Calculated properties

Crystal, Symmetry, System, Functional, Remark, Result
3-layer MoS2 with mixed 3R/2H stacking (AbA BcB CbC), -, "stacking order: bottom → top, anions: uppercase", rev-vdW-DF2, not checked against measurements; this method probably binds layers somewhat too strongly, interlayer binding energy (per interface) 22.68 meV/Å²
a shorted capacitor of polar (Pca21) Hf0.5Zr0.5O2 (001) on Ti-ended TiN(111) and under Nb-ended NbN(111), -, "8 cation planes thick, ordered alloy, rock-salt TiN and rock-salt NbN strained to fit the film, abrupt single-domain model, polarization counted from cubic fluorite, polarized away from the top interface", r²SCAN+rVV10, not checked against measurements; an electrode reconstructed; the film became distorted at an interface, out-of-plane polarization in the film's middle as a share of the bulk's 89 %
monoclinic O2Zr, -, "cadmium-for-zirconium substitution, total spin moment of 1 μB in the -1 charge state and 0 μB in the -2 charge state", HSE06, one charge is never the lowest (negative U); the host also self-traps holes; such energies were too low in their lab check, vertical emission energy if radiative (hole capture at charge -2) 0.12 eV; vertical photoionization energy (hole release from charge -1) 2.40 eV
aluminum-doped CdTe (F-43m) with a dopant concentration of 4.5×10²⁰ atoms/cm³ (3.12% of the cadmium replaced), -, "non-SOC calculation, ordered array of charge-neutral dopants, undoped r2SCAN+rVV10 cell parameters", LAK on r²SCAN geometries, not checked against measurements, "band velocity relative to the undoped band's (corrected for the array's band folding, at the Fermi surface) 0.97; spectral weight kept by the unfolded band (at the Fermi surface) 90 %; share of the band on Al (at the Fermi surface) 4.7 %; share of the band on the replaced atom before doping (at the Fermi surface) 1.4 %"
Al3Pd2, P-3m1, "isolated [10-10] wire in vacuum, 0.74 nm in diameter,, 20-atom Al12Pd8 repeat unit, axial transport at 300 K", RPBE on rescaled r²SCAN geometries, not checked against measurements; partly reconstructed from the ideal cut; a lower structure may have been missed; very sensitive to the Fermi level, ballistic conductance 2.45 G₀; ballistic conductance per cross-sectional area 0.424 ×10¹⁵ S/m²; ratio to the bulk's ballistic conductance per area 0.757; ratio to the bulk's conductivity (at the same constant relaxation time) 0.369
the aqueous oxidation of the Si-Si bond of SiH3-SiH3 (a cluster model of silicon) by H2O2 with HCl, -, "3 further explicit waters, etchant at 1 mol/L, its parts already together, multistep oxidation", ωB97M-V/SMD//B3LYP-D4, this method missed its lab check; the vibrations don't confirm a saddle, "Gibbs energy of the first transition state relative to the separated reactants (Si-O forms, 25 °C) 134.4 kJ/mol"
H-terminated Ge(110) (one H per surface Ge atom), -, "etch step (*Ge)(*GeH)Ge(OH)2 + H2O(g) + NH3(g) → (*Ge)Ge(OH)3 + *GeH2 + NH3(g) (H2O breaking the Ge-Ge chain bond, with NH3 as the proton's relay; once the site has reacted with 1 H2O), supercell cross-section 1.36 nm²", r²SCAN+rVV10, -, "change in the cell's outward dipole (at the transition state, from the surface before the step) 0.52 e Å; Hirshfeld charge of the reacting O atom (at the transition state) -0.27 e; Hirshfeld charge of the reacting N atom (at the transition state) -0.15 e; change in the cell's outward dipole (after the step, with any gaseous product gone, from the surface before the step) 0.07 e Å"
rhombohedral FOY, R-3m, "selenium-for-oxygen substitution, Δμ_i = 0 for all elements, relative to the elemental phases", HSE06, not checked against measurements, formation energy with Fermi level in mid gap 5.86 eV; most stable charge with Fermi level in mid gap 0.00 e; formation energy with Fermi level at valence band top (charge +4) -1.79 eV; formation energy with Fermi level at valence band top (charge +2) 1.60 eV; formation energy with Fermi level at valence band top (charge 0) 5.86 eV; formation energy with Fermi level at valence band top (charge -1) 11.82 eV
Ta(CH3)3Cl2 adsorbed on the Al-terminated Al3Ta(110) surface precovered with 17.2 Al atoms/nm², -, cell cross-section 1.4 nm^2, rev-vdW-DF2, -, net Bader charge on the adsorbate -0.14 e; work function change on adsorption -0.09 eV; highest harmonic wavenumber of the adsorbate 3034 cm-1
isolated Sb adatom on an unsupported GaSe monolayer, -, -, rev-vdW-DF2, not checked against measurements, binding energy of the free neutral atom to the sheet (positive if bound) 0.26 eV
zinc-blende GaAs, F-43m, "Pt on Ga's site, charge -2, spin 1/2, about Cs symmetry, nucleus: As with 3 Ga at 2.40 to 2.43 Å and 1 Pt at 2.41 Å, 2.41 Å from the atom with the most spin, mean of 2 alike", DD-PBE0 on HSE06 geometries, -, quadrupole coupling eQVzz/h of ⁷⁵As -62.6 MHz; net spin on the atom (in its Voronoi cell) 0.045 electrons
the reaction RhCp(CO)2* + O* → Rh(cyclo[CCHCHCHCH])(CO)2* + OH* on Rh(100), -, -, RPBE//rev-vdW-DF2, "this method puts whole depositions too far uphill; an adsorbate's ring lies on the surface, and has nearly left its metal", reaction energy (each species adsorbed separately) -0.81 eV
adsorbate-free Co(0001) surface, -, "ordered monolayer of the alcohol C18H38O (R-OH → RO* + ½ H2, R = octadecyl), 2-molecule cell, 5.44 molecules/nm²", rev-vdW-DF2, this kind of calculation missed its lab check, "monolayer thickness (from the uncoated surface's top atom to the molecules', not counting H) 23.0 Å"
bare C54-TiSi2(001), -, "surface Ti atom (bonded to 7 Si, and to O of the adsorbate; 0.1 Å above the adsorbate-free surface's top heavy atom) beside intact adsorbed SiMe3(OMe), coverage 0.64 per nm²", RPBE ΔSCF on r²SCAN+rVV10 geometries, "its lab check passed, but had no case like this; the thin slab distorts; the surface is metastable, as it has a lower form; at best metastable, as a reacted form is lower; a bond of the surface opens", core-level Ti 2p3/2 binding-energy shift (relative to the substrate's own line) 0.68 eV
single S adatom on clean GaN(10-10), -, -, rev-vdW-DF2, the same calculation in r2SCAN+rVV10 missed its lab check on barriers; the program warned about an electronic state; assumes that the spin changes freely along the path, hopping diffusion barrier in the second easiest direction 1.663 eV
amorphous indium gallium zinc oxide with an atomic ratio of In:Ga:Zn = 2:3:1, -, "O atom (bonded to 1 In, 1 Ga and 1 Zn; 3.20 Å from the defect) at an O vacancy (charge +2; the missing O was bonded to 2 Ga and 1 Zn; nearest metals Zn at 2.2 Å, In at 2.5 Å, Ga at 2.7 Å, Ga at 3.0 Å and Zn at 3.2 Å)", HSE06 on r²SCAN geometries, such values missed their lab check; a learned potential made the glass, quadrupole coupling C_Q of ¹⁷O 6.27 MHz
Pd(001)/wz-AlN(0001)/Pd(001) heterostructure under short-circuit conditions, -, "single-domain slab with 8 cation planes, fcc palladium strained to fit it, atomically abrupt interfaces, plane 1 at the tail end of the polarization vector", r²SCAN+rVV10, not checked against measurements, density of states at the Fermi level in cation plane 7 0.0065 per eV per cation; density of states at the Fermi level in cation plane 8 0.011 per eV per cation
antipolar Pbca Hf0.5Zr0.5O2 (100) slab in vacuum (6 cation layers), -, "indices defined for lattice constants 10.0, 5.2, 5.1 Å, hafnium and zirconium occupying alternate planes, double-sided adsorption with 1 HF per side in a 27 Å² cell", HSE06 on r²SCAN+rVV10 geometries, not checked against measurements; sensitive to the arrangement of H; the k-mesh can miss a band edge, "electron affinity (from the bulk band edge, mean of both faces) 3.44 eV"
zinc blende SZn, F-43m, "germanium-for-zinc substitution, total spin moment of 1 μB in the +1 charge state and 0 μB in the 0 charge state", HSE06 + one-dimensional multiphonon theory, "from an extrapolated curve; other routes probably dominate; such values missed their lab check badly, and real capture can be far faster", direct multiphonon capture cross-section at 300 K (electron capture at charge +1) 7.2e-18 cm²; direct multiphonon capture cross-section at 150 K (electron capture at charge +1) 4.2e-19 cm²; direct multiphonon capture cross-section at 450 K (electron capture at charge +1) 6.1e-17 cm²; direct multiphonon capture coefficient at 300 K (electron capture at charge +1) 1.9e-10 cm³/s; activation energy of the capture cross-section near 300 K (electron capture at charge +1) 0.13 eV
acetylacetonate release AlH2(acac)* → AlH2* + acac* on platinum (111), -, acac: acetylacetonate, harmonic transition-state theory on r²SCAN+rVV10//rev-vdW-DF2, "the same calculation in rev-vdW-DF2 missed its lab check on barriers; the path may rise further; only an estimate, as no saddle converged; further bonds break past the saddle", log10 of the forward rate constant in s⁻¹ (200 °C) 11.8; log10 of the forward rate constant in s⁻¹ (300 °C) 11.9; log10 of the forward rate constant in s⁻¹ (400 °C) 12.0; log10 of the reaction probability per collision from the gas (300 °C) -1.4
In2O3 (amorphous), -, "In atom (bonded to 5 O; 3.72 Å from the defect) at interstitial H (charge +1; as a hydroxyl; nearest metals In at 2.5 Å, In at 2.6 Å, In at 2.7 Å, In at 2.8 Å and In at 2.9 Å)", HSE06 on r²SCAN geometries, "such values missed their lab check, which had only other elements; a learned potential made the glass", quadrupole coupling C_Q of ¹¹⁵In 232 MHz
amorphous indium gallium zinc oxide with an atomic ratio of In:Ga:Zn = 1:2:1, -, "O atom (bonded to 3 In and 1 Ga; to 2 In and 1 Ga without the defect; 3.33 Å from the defect) at interstitial H (charge -1; as a hydroxyl; nearest metals In at 2.7 Å, In at 2.9 Å, Ga at 3.1 Å, Ga at 3.2 Å and In at 3.2 Å)", LAK on r²SCAN geometries, "such values missed their lab check; a learned potential made the glass; metals trap two of the electrons, and in HSE06 such forms are almost never as stable as charge +1; includes a lasting rearrangement of the glass", quadrupole coupling C_Q of ¹⁷O 2.34 MHz
InGaZnO4 (amorphous), -, "Ga atom (bonded to 4 O; 3.61 Å from the defect) at an O vacancy with one H 3.5 Å away (charge -1; as H on metal; the missing O was bonded to 3 In and 1 Ga; the metals nearest to the vacant site are In at 1.6 Å, In at 1.8 Å, In at 2.2 Å, Zn at 3.5 Å and Ga at 3.6 Å)", LAK on r²SCAN geometries, "such values missed their lab check; a learned potential made the glass; metals trap two of the electrons, and in HSE06 such forms are almost never as stable as charge +1", quadrupole coupling C_Q of ⁷¹Ga -12.1 MHz
gaseous Zr(GeH3)(NMe2)3⁻, -, "doublet, anion of: tris(dimethylamido)(germyl)zirconium", ωB97X-D3(BJ), -, largest N-Zr-N angle 115 degrees